DFT results

We ran r2SCAN on Sr2CaPuO6 (P21/c) and found that its magnetisation is 0.16 T.